crystal  symmetry  system  functional  remark  result
Hf3Nb4N7  C2/m  -  r2SCAN  -  Debye temperature derived from elastic moduli 562.4 K
CH4N2O  Pnma  -  B3PW91  -  theoretical minimum vertical band gap 7.320 eV
NbCr2B4  Immm  -  r2SCAN  -  ρ 6.526 g cm⁻³; mean nearest-neighbor separation 1.974 Å; lattice parameter a 3.007 Å; length of lattice vector b 3.090 Å; c 13.15 Å; ⟨dNN⟩ (Nb site, 12-fold coordination) 2.385 Å
ZnIrBr6  R-3  -  SevenNet-l3i5 (machine-learned potential)  -  bulk modulus 26 GPa
ψ-Au3In2  -  -0.8% (10-10) biaxial strain  r2SCAN  -  volume 21 Å³/atom
MgLa3Fe  Pm-3m  -  PBEsol  -  electronic density of states near the Fermi level (within about 0.2 eV) 1.077 states/eV per atom
CdBe4S3Te2  Imm2  +3.38% shear strain between [001] and [100]  HSE06  -  mean nearest-neighbor separation 2.239 Å; shortest bond length from Cd to its first coordination sphere 2.526 Å; largest Cd–ligand distance in the first coordination shell 2.779 Å
C23H12F3NO6S4  P-1  -  rVV10  -  formation energy -0.4 eV/atom
LaIr2Sn2  I4/mmm  -  HSE06  -  theoretical band gap 0.0 eV
AuGaS2  P42/m  -  HSE06+BSE  -  binding energy Eb of the lowest-energy direct exciton 0.852 eV; photon energy of the first optically allowed exciton resonance 3.692 eV; refractive index n at 589 nm with electron-hole interaction 2.244
Pb3Ti2SnO9  Cm  -3% [001] uniaxial strain  HSEsol  -  theoretical minimum vertical band gap 3.708 eV
As3N5  C2/c  P = 5 GPa  HSE06  -  electron band mass 0.36 m₀
CdTiN2  I-42d  -  MS1  doubtful: the result may have an error that comes from the set-up or the analysis  electron band mass 0.78 m₀
C5FeTe5  C2/c  in the C5FeSe5 lattice  r2SCAN+rVV10  -  mean nearest-neighbor separation 1.762 Å; average Te-site bond length (first coordination sphere) 2.009 Å
NaAgBaFeV2O8  P3m1  -  PET-OMat-S (machine-learned potential)  -  volume 14 Å³/atom
Au15AgSn4  P4/mmm  -  SG4  -  formation energy -0.1 eV/atom
WTa2S2Se4  P3m1  -  HSE06+D3(BJ)  -  theoretical band gap 0.0 eV
VZrCN  R3m  +1% [0001] uniaxial strain  r2SCAN  -  mean transverse strain ε_trans -0.239 %
NaMgSbI6  P312  -  LDA  -  hole effective mass mh* harmonically averaged over directions 1.174 m₀
Mg2AuInS4  Pmm2  -  AM05  -  energy difference ΔE with respect to the I-42m ordered configuration 44.23 meV atom⁻¹
PtNi8CuSn2  P3m1  -  PET-OMat-S (machine-learned potential)  -  lowest Γ-point phonon frequency excluding acoustic modes (imaginary reported as negative) 42.75 cm-1
IrMn7  Fm-3m  -  MACE-MPA-0 (machine-learned potential)  -  formation energy -0.1 eV/atom
ZnAc2O4  I4/mmm  -0.5% (001) biaxial strain  r2SCANh  -  theoretical band gap 2.0 eV
TiPdNi2Ge2  P4mm  -  HISS  -  net spin moment 0.4 Bohr magnetons per atom
Sr2CdZnO2Te2  P3m1  -  HSE06  -  Debye temperature derived from elastic moduli 237.7 K
Hf2Sn3S4Se6  P3m1  +0.75% biaxial strain in the (0001) plane  r2SCAN+rVV10  -  hole effective mass mh* harmonically averaged over directions 0.302 m₀
La2Zn6SiGe  Amm2  -  r2SCAN+SOC  -  electronic density of states near the Fermi level (within about 0.2 eV) 0.244 states/eV per atom
TiPdGe  P-6m2  -  PBEsol  -  bulk modulus 165 GPa
BiN2F5  Immm  -1.5% (100) biaxial strain  rev-vdW-DF2  -  strain energy 1.602 meV atom⁻¹; avg. in-plane stress (+ = tension) -0.298 GPa
AsSb2Se4  R-3m  -  optB86b-vdW  doubtful: it includes the strain energy of another functional's geometry  formation energy -0.1 eV/atom
InAl3BN5  Cm  -  PET-OMat-S (machine-learned potential)  -  volume 10 Å³/atom
AuAsSe  P21/m  P = 1.5 GPa  mBEEF  doubtful  electronic density of states near the Fermi level (within about 0.2 eV) 0.406 states/eV per atom